Computed values

compound	system	functional	remark	result
a (001) superlattice of rock-salt MgO and BeO	3 and 1 cation planes in turn, stress-free, space group P21, pseudocubic axes a ≤ b, single domain at 0 K and fixed strain	PBEsol	not checked against measurements; functionals give different space groups; r2SCAN+rVV10 misses the rise in permittivity seen in real (Be,Mg)O films	effective dielectric permittivity across the layers for a field swing of ±1 MV/cm 17.8; field-induced out-of-plane polarization at 1 MV/cm 1.49 μC/cm²; dielectric energy density under a field of 1 MV/cm applied normal to the layers 0.74 J/cm³
rutile TiO2 with 1 Mg for Ti and 1 O vacancy in 8 formula units	lowest arrangement found, (110) film clamped to the lattice of RuO2, space group P1, the ideal rutile cell's axes a ≤ b, single domain at 0 K and fixed strain	r2SCAN+rVV10 with PBEsol's Born charges and ε∞	this method missed its lab check; for one orientation of the dopants; the cell is polar, so this may be a frozen ferroelectric's response; undoped rutile TiO2 comes out much too soft	relative permittivity normal to the film between −1 and +1 MV/cm 101; out-of-plane induced polarization at 1 MV/cm (stiffer sense) 7.16 μC/cm²; out-of-plane energy storage density at 1 MV/cm (stiffer polarity) 3.39 J/cm³
rutile TiO₂ with 1 Ti replaced by Gd and 1 by Ta in a supercell of 8 formula units	lowest arrangement found, stress-free, space group Cm, the ideal rutile cell's axes a ≤ b, single domain at 0 K and fixed strain	PBEsol	the same calculation in r2SCAN+rVV10 missed its lab check; the cell is polar, so this may be a frozen ferroelectric's response; its symmetry isn't settled; undoped rutile TiO2 comes out much too soft	large-signal permittivity along b over ±1 MV/cm 102; electric-field-induced polarisation at 1 MV/cm along the stiffer of +b and −b 7.45 μC/cm²; b-axis energy storage density (ESD) at 1 MV/cm in the stiffer sense 3.34 J/cm³; induced polarization ΔP at E = 1 MV/cm in the more polarizable sense of b 10.48 μC/cm²; charged energy density for a b-axis field of 1 MV/cm with the dielectrically softer polarity 5.24 J/cm³
anatase TiO2 with 1 Dy for Ti and 1 interstitial H in 8 formula units	lowest arrangement found, stress-free, space group P1, the ideal anatase cell's axes a ≤ b, single domain at 0 K and fixed strain	r2SCAN+rVV10 with PBEsol's Born charges and ε∞	this method missed its lab check; the cell is polar, so this may be a frozen ferroelectric's response	large-signal permittivity along b over ±1 MV/cm 67.0; electric-field-induced polarisation at 1 MV/cm along the stiffer of +b and −b 5.50 μC/cm²; b-axis energy storage density (ESD) at 1 MV/cm in the stiffer sense 2.43 J/cm³; induced polarization ΔP at E = 1 MV/cm in the more polarizable sense of b 6.19 μC/cm²; charged energy density for a b-axis field of 1 MV/cm with the dielectrically softer polarity 2.74 J/cm³
Ruddlesden-Popper Sr3Ti2O7	(001) film at -1% biaxial strain, space group I4/mmm, the ideal Ruddlesden-Popper cell's axes a ≤ b, single domain at 0 K and fixed strain	r2SCAN+rVV10 with PBEsol's Born charges and ε∞	this method missed its lab check	relative permittivity normal to the film between −1 and +1 MV/cm 30.8; field-induced polarization perpendicular to the film at 1 MV/cm 2.64 μC/cm²; dielectric energy storage density under a field of 1 MV/cm perpendicular to the film 1.32 J/cm³
SrTiO₃-based perovskite alloy with 1 La on the Sr sublattice and 1 Al on the Ti sublattice per 4 formula units	lowest arrangement found, (001) film at -2% biaxial strain, space group P2, pseudocubic axes a ≤ b, single domain at 0 K and fixed strain	r2SCAN+rVV10 with PBEsol's Born charges and ε∞	this method missed its lab check; for one orientation of the dopants; omits the quantum motion that keeps real SrTiO3 non-polar	relative permittivity normal to the film between −1 and +1 MV/cm 79.2; out-of-plane induced polarization at 1 MV/cm (stiffer sense) 6.90 μC/cm²; out-of-plane energy storage density at 1 MV/cm (stiffer polarity) 3.32 J/cm³
anatase GeO2	stress-free, space group I41/amd, the ideal anatase cell's axes a ≤ b, single domain at 0 K and fixed strain	PBEsol	the same calculation in r2SCAN+rVV10 missed its lab check	large-signal permittivity along b over ±1 MV/cm 13.7; b-axis polarization induced by an electric field of 1 MV/cm 1.13 μC/cm²; stored energy density U under an electric field of 1 MV/cm along b 0.56 J/cm³
perovskite SrTiO3 with 1 Hf for Ti in 4 formula units	(001) film clamped to the lattice of SrVO3, space group P4, pseudocubic axes a ≤ b, single domain at 0 K and fixed strain	r2SCAN+rVV10 with PBEsol's Born charges and ε∞	this method missed its lab check; for one orientation of the dopants; the cell is polar, so this may be a frozen ferroelectric's response; omits the quantum motion that keeps real SrTiO3 non-polar	relative permittivity normal to the film between −1 and +1 MV/cm 39.7; out-of-plane induced polarization at 1 MV/cm (stiffer sense) 3.30 μC/cm²; out-of-plane energy storage density at 1 MV/cm (stiffer polarity) 1.67 J/cm³
perovskite (BaTiO₃)_8 containing 7 substitutional Zr at Ti positions	one quasi-random cell, stress-free, space group P1, pseudocubic axes a ≤ b ≤ c, single domain at 0 K and fixed strain	PBEsol	not checked against measurements; functionals disagree on whether it's polar; seems to include a switch that may be irreversible; the cell is polar, so this may be a frozen ferroelectric's response	ΔD/(ε0 ΔE) along a between E = ±1 MV/cm 112; change in a-axis polarization from 0 to 1 MV/cm for the field polarity with the smaller response 7.06 μC/cm²; dielectric energy density under 1 MV/cm applied in the less polarizable sense along a 3.11 J/cm³; P(1 MV/cm) − P(0) along a in the softer sense 12.60 μC/cm²; energy storage density at 1 MV/cm along the a axis, in the softer sense 2.72 J/cm³
CaTiO₃-based perovskite alloy with 1 La on the Ca sublattice and 1 N on the O sublattice per 8 formula units	lowest arrangement found, stress-free, space group P1, pseudocubic axes a ≤ b ≤ c, single domain at 0 K and fixed strain	PBEsol	the same calculation in r2SCAN+rVV10 missed its lab check; functionals disagree on how polar it is; seems to include a switch that may be irreversible; the cell is polar, so this may be a frozen ferroelectric's response; r2SCAN+rVV10 overestimates undoped CaTiO3's permittivity	large-signal εr (E ∥ c, ±1 MV/cm) 175; dielectric polarization induced by a c-axis bias of 1 MV/cm of the stiffer polarity 10.89 μC/cm²; stored energy density at 1 MV/cm along c (stiffer field polarity) 4.63 J/cm³; dielectric polarization induced by a c-axis bias of 1 MV/cm of the softer polarity 19.90 μC/cm²; capacitive energy density at a c-axis field of 1 MV/cm (dielectrically softer polarity) 5.18 J/cm³
aluminum-doped TiO₂ anatase (2 Al in place of titanium and 1 vacant oxygen site in 8 formula units)	lowest arrangement found, (101) film at 0% biaxial strain, space group P-1, the ideal anatase cell's axes, single domain at 0 K and fixed strain	PBEsol	the same calculation in r2SCAN+rVV10 missed its lab check; the anatase cell is partly reconstructed; for one orientation of the dopants	relative permittivity normal to the film between −1 and +1 MV/cm 15.6; field-induced polarization perpendicular to the film at 1 MV/cm 1.29 μC/cm²; dielectric energy storage density under a field of 1 MV/cm perpendicular to the film 0.65 J/cm³
anatase cell of 8 TiO₂ units with 1 In and 1 V occupying Ti positions	lowest arrangement found, stress-free, space group Cmm2, the ideal anatase cell's axes a ≤ b, single domain at 0 K and fixed strain	r2SCAN+rVV10 with PBEsol's Born charges and ε∞	this method missed its lab check; the cell is polar, so this may be a frozen ferroelectric's response	ΔD/(ε0 ΔE) along a between E = ±1 MV/cm 80.7; dielectric polarisation induced along a by a 1 MV cm⁻¹ field 7.06 μC/cm²; energy storage density at 1 MV/cm along the a axis 3.03 J/cm³
perovskite SrTiO3 with 1 La for Sr and 1 Li for Sr in 8 formula units	lowest arrangement found, stress-free, space group Amm2, pseudocubic axes a ≤ b ≤ c, single domain at 0 K and fixed strain	LDA	the same calculation in r2SCAN+rVV10 missed its lab check; the cell is polar, so this may be a frozen ferroelectric's response; omits the quantum motion that keeps real SrTiO3 non-polar	ΔD/(ε0 ΔE) along a between E = ±1 MV/cm 114; dielectric polarisation induced along a by a 1 MV cm⁻¹ field 10.02 μC/cm²; energy storage density at 1 MV/cm along the a axis 4.77 J/cm³
rutile TiO2 with 2 V for Ti and 2 N for O in 8 formula units	lowest arrangement found, stress-free, space group P1, the ideal rutile cell's axes a ≤ b, single domain at 0 K and fixed strain	PBEsol	the same calculation in r2SCAN+rVV10 missed its lab check; the cell is polar, so this may be a frozen ferroelectric's response; undoped rutile TiO2 comes out much too soft	large-signal εr (E ∥ c, ±1 MV/cm) 83.8; dielectric polarization induced by a c-axis bias of 1 MV/cm of the stiffer polarity 6.07 μC/cm²; stored energy density at 1 MV/cm along c (stiffer field polarity) 2.90 J/cm³; dielectric polarization induced by a c-axis bias of 1 MV/cm of the softer polarity 8.60 μC/cm²; capacitive energy density at a c-axis field of 1 MV/cm (dielectrically softer polarity) 4.61 J/cm³
perovskite SrTiO3 with 4 Ca for Sr in 8 formula units	one quasi-random cell, (001) film clamped to the lattice of LaNiO3, space group Pm, pseudocubic axes a ≤ b, single domain at 0 K and fixed strain	LDA	the same calculation in r2SCAN+rVV10 missed its lab check; the perovskite cell's tilts and polarity may come from its cation order; for one orientation of the dopants; the cell is polar, so this may be a frozen ferroelectric's response; omits the quantum motion that keeps real SrTiO3 non-polar	relative permittivity normal to the film between −1 and +1 MV/cm 58.9; out-of-plane induced polarization at 1 MV/cm (stiffer sense) 4.22 μC/cm²; out-of-plane energy storage density at 1 MV/cm (stiffer polarity) 2.03 J/cm³
Al-doped rutile TiO₂ with 2 Al replacing Ti and 1 O vacancy per 16 formula units	lowest arrangement found, (101) film strained 50% of the way to the lattice of SnO2, space group P1, the ideal rutile cell's axes, single domain at 0 K and fixed strain	PBEsol	the same calculation in r2SCAN+rVV10 missed its lab check; the rutile cell can't hold a distortion that may lower it; for one orientation of the dopants; seems to include a switch that may be irreversible; the cell is polar, so this may be a frozen ferroelectric's response; undoped rutile TiO2 comes out much too soft	relative permittivity normal to the film between −1 and +1 MV/cm 238; out-of-plane induced polarization at 1 MV/cm (stiffer sense) 8.83 μC/cm²; out-of-plane energy storage density at 1 MV/cm (stiffer polarity) 4.13 J/cm³
layered Ruddlesden-Popper perovskite Sr₂TiO₄	(001) film at -3% biaxial strain, space group Cmce, the ideal Ruddlesden-Popper cell's axes a ≤ b, single domain at 0 K and fixed strain	PBEsol	the same calculation in r2SCAN+rVV10 missed its lab check	relative permittivity normal to the film between −1 and +1 MV/cm 24.2; field-induced polarization perpendicular to the film at 1 MV/cm 2.06 μC/cm²; dielectric energy storage density under a field of 1 MV/cm perpendicular to the film 1.02 J/cm³
rutile TiO₂/SiO₂ (101) superlattice	2 and 1 cation planes in turn, stress-free, space group P21/c, the ideal rutile cell's axes, single domain at 0 K and fixed strain	r2SCAN+rVV10 with PBEsol's Born charges and ε∞	this method missed its lab check; undoped rutile TiO2 comes out much too soft	effective dielectric permittivity across the layers for a field swing of ±1 MV/cm 39.6; field-induced out-of-plane polarization at 1 MV/cm 3.41 μC/cm²; dielectric energy density under a field of 1 MV/cm applied normal to the layers 1.70 J/cm³
rutile TiO2 with 2 Al for Ti and 1 O vacancy in 16 formula units	lowest arrangement found, stress-free, space group Fmm2, the ideal rutile cell's axes a ≤ b, single domain at 0 K and fixed strain	LDA	the same calculation in r2SCAN+rVV10 missed its lab check; functionals disagree on whether it's polar; the cell is polar, so this may be a frozen ferroelectric's response; undoped rutile TiO2 comes out much too soft	large-signal εr (E ∥ c, ±1 MV/cm) 206; electric-field-induced polarisation in the c direction at 1 MV/cm 18.14 μC/cm²; energy storage density at 1 MV/cm along c 6.93 J/cm³
perovskite polymorph of SrTiO₃	(001) film clamped to the lattice of SrIrO3, space group Ima2, pseudocubic axes a ≤ b, single domain at 0 K and fixed strain	PBEsol	the same calculation in r2SCAN+rVV10 missed its lab check; the cell is polar, so this may be a frozen ferroelectric's response; omits the quantum motion that keeps real SrTiO3 non-polar	relative permittivity normal to the film between −1 and +1 MV/cm 170; field-induced polarization perpendicular to the film at 1 MV/cm 14.95 μC/cm²; dielectric energy storage density under a field of 1 MV/cm perpendicular to the film 5.95 J/cm³
anatase TiO2 with 4 interstitial H and 1 Ti vacancy in 8 formula units	lowest arrangement found, stress-free, space group P1, the ideal anatase cell's axes a ≤ b, single domain at 0 K and fixed strain	PBEsol	the same calculation in r2SCAN+rVV10 missed its lab check	ΔD/(ε0 ΔE) along a between E = ±1 MV/cm 48.2; change in a-axis polarization from 0 to 1 MV/cm for the field polarity with the smaller response 4.10 μC/cm²; dielectric energy density under 1 MV/cm applied in the less polarizable sense along a 2.03 J/cm³; P(1 MV/cm) − P(0) along a in the softer sense 4.26 μC/cm²; energy storage density at 1 MV/cm along the a axis, in the softer sense 2.14 J/cm³
rutile TiO2	(101) film strained 50% of the way to the lattice of WO2, space group P1, the ideal rutile cell's axes, single domain at 0 K and fixed strain	PBEsol	the same calculation in r2SCAN+rVV10 missed its lab check; the field probably drives it into or near another form; undoped rutile TiO2 comes out much too soft	relative permittivity normal to the film between −1 and +1 MV/cm 435; out-of-plane induced polarization at 1 MV/cm (stiffer sense) 37.95 μC/cm²; out-of-plane energy storage density at 1 MV/cm (stiffer polarity) 19.39 J/cm³
a (110) superlattice of perovskite SrTiO3 and CaTiO3	1 and 1 cation planes in turn, stress-free, space group P42mc, pseudocubic axes a ≤ b, single domain at 0 K and fixed strain	PBEsol	the same calculation in r2SCAN+rVV10 missed its lab check; the cell is polar, so this may be a frozen ferroelectric's response; omits the quantum motion that keeps real SrTiO3 non-polar	effective dielectric permittivity across the layers for a field swing of ±1 MV/cm 141; field-induced out-of-plane polarization at 1 MV/cm 12.41 μC/cm²; dielectric energy density under a field of 1 MV/cm applied normal to the layers 5.69 J/cm³
perovskite polymorph of CaTiO₃	(110) film at -2% biaxial strain, space group Pnma, pseudocubic axes a ≤ b, single domain at 0 K and fixed strain	PBEsol	the same calculation in r2SCAN+rVV10 missed its lab check; r2SCAN+rVV10 overestimates undoped CaTiO3's permittivity	relative permittivity normal to the film between −1 and +1 MV/cm 241; field-induced polarization perpendicular to the film at 1 MV/cm 21.24 μC/cm²; dielectric energy storage density under a field of 1 MV/cm perpendicular to the film 6.02 J/cm³
rutile TiO₂ supercell (8 formula units) with 1 Al substituting for Ti and 1 F for O	lowest arrangement found, (110) film clamped to the lattice of MoO2, space group P1, the ideal rutile cell's axes a ≤ b, single domain at 0 K and fixed strain	LDA	the same calculation in r2SCAN+rVV10 missed its lab check; the cell is polar, so this may be a frozen ferroelectric's response; undoped rutile TiO2 comes out much too soft	relative permittivity normal to the film between −1 and +1 MV/cm 44.8; out-of-plane induced polarization at 1 MV/cm (stiffer sense) 3.79 μC/cm²; out-of-plane energy storage density at 1 MV/cm (stiffer polarity) 1.87 J/cm³
perovskite CaTiO₃ with 1 Y and 1 Nb both substituting for Ti per 8 formula units	lowest arrangement found, stress-free, space group P1, pseudocubic axes a ≤ b ≤ c, single domain at 0 K and fixed strain	PBEsol	the same calculation in r2SCAN+rVV10 missed its lab check; seems to include a switch that may be irreversible; the cell is polar, so this may be a frozen ferroelectric's response; r2SCAN+rVV10 overestimates undoped CaTiO3's permittivity	ΔD/(ε0 ΔE) along a between E = ±1 MV/cm 167; change in a-axis polarization from 0 to 1 MV/cm for the field polarity with the smaller response 8.16 μC/cm²; dielectric energy density under 1 MV/cm applied in the less polarizable sense along a 3.32 J/cm³; P(1 MV/cm) − P(0) along a in the softer sense 21.23 μC/cm²; energy storage density at 1 MV/cm along the a axis, in the softer sense 9.35 J/cm³
perovskite-type SrTiO₃ with 2 Gd and 1 vacancy, both on the Sr sublattice, per 4 formula units	lowest arrangement found, stress-free, space group Pm, pseudocubic axes a ≤ b ≤ c, single domain at 0 K and fixed strain	PBEsol	the same calculation in r2SCAN+rVV10 missed its lab check; the cell is polar, so this may be a frozen ferroelectric's response; omits the quantum motion that keeps real SrTiO3 non-polar	large-signal εr (E ∥ c, ±1 MV/cm) 87.0; electric-field-induced polarisation in the c direction at 1 MV/cm 7.61 μC/cm²; energy storage density at 1 MV/cm along c 3.70 J/cm³
perovskite (SrTiO₃)_8 containing 4 substitutional Ca at Sr positions	one quasi-random cell, (001) film at -3% biaxial strain, space group P42mc, pseudocubic axes a ≤ b, single domain at 0 K and fixed strain	r2SCAN+rVV10 with PBEsol's Born charges and ε∞	this method missed its lab check; the perovskite cell's tilts and polarity may come from its cation order; for one orientation of the dopants; the cell is polar, so this may be a frozen ferroelectric's response; omits the quantum motion that keeps real SrTiO3 non-polar	relative permittivity normal to the film between −1 and +1 MV/cm 28.3; out-of-plane induced polarization at 1 MV/cm (stiffer sense) 2.33 μC/cm²; out-of-plane energy storage density at 1 MV/cm (stiffer polarity) 1.14 J/cm³
rutile TiO2	(001) film strained 50% of the way to the lattice of IrO2, space group P42/mnm, the ideal rutile cell's axes a ≤ b, single domain at 0 K and fixed strain	PBEsol	the same calculation in r2SCAN+rVV10 missed its lab check; undoped rutile TiO2 comes out much too soft	relative permittivity normal to the film between −1 and +1 MV/cm 343; field-induced polarization perpendicular to the film at 1 MV/cm 30.30 μC/cm²; dielectric energy storage density under a field of 1 MV/cm perpendicular to the film 11.97 J/cm³
perovskite polymorph of LaLuO₃	stress-free, space group Pnma, pseudocubic axes a ≤ b ≤ c, single domain at 0 K and fixed strain	LDA	not checked against measurements	ΔD/(ε0 ΔE) along a between E = ±1 MV/cm 33.9; dielectric polarisation induced along a by a 1 MV cm⁻¹ field 2.92 μC/cm²; energy storage density at 1 MV/cm along the a axis 1.47 J/cm³
defective SrTiO₃ in the perovskite structure with 1 O vacancy and 2 Ti-site Sc per 4 f.u.	lowest arrangement found, stress-free, space group Cm, pseudocubic axes a ≤ b ≤ c, single domain at 0 K and fixed strain	LDA	the same calculation in r2SCAN+rVV10 missed its lab check; the cell is polar, so this may be a frozen ferroelectric's response; omits the quantum motion that keeps real SrTiO3 non-polar	large-signal εr (E ∥ c, ±1 MV/cm) 30.6; dielectric polarization induced by a c-axis bias of 1 MV/cm of the stiffer polarity 2.61 μC/cm²; stored energy density at 1 MV/cm along c (stiffer field polarity) 1.30 J/cm³; dielectric polarization induced by a c-axis bias of 1 MV/cm of the softer polarity 2.63 μC/cm²; capacitive energy density at a c-axis field of 1 MV/cm (dielectrically softer polarity) 1.32 J/cm³
fluorine-doped TiO₂ anatase (4 F in place of oxygen and 1 vacant titanium site in 8 formula units)	lowest arrangement found, stress-free, space group P2, the ideal anatase cell's axes a ≤ b, single domain at 0 K and fixed strain	PBEsol	the same calculation in r2SCAN+rVV10 missed its lab check	large-signal permittivity along b over ±1 MV/cm 57.7; electric-field-induced polarisation at 1 MV/cm along the stiffer of +b and −b 4.85 μC/cm²; b-axis energy storage density (ESD) at 1 MV/cm in the stiffer sense 2.36 J/cm³; induced polarization ΔP at E = 1 MV/cm in the more polarizable sense of b 5.19 μC/cm²; charged energy density for a b-axis field of 1 MV/cm with the dielectrically softer polarity 2.57 J/cm³